Calculated properties

compound; space group; system; theory; remark; result
RhPtSi; F-43m, No. 216; neutral platinum on the rhodium site (PtRh), 48-atom cell, from the pure elements; revTPSS; doubtful: it includes the strain energy of another functional's geometry; formation enthalpy -0.1 eV
Sr5AgZn4 (101) surface; P4/mmm, No. 123; 14.9 Å film; GGA-PBEsol; -; calculated bandgap 0.0 eV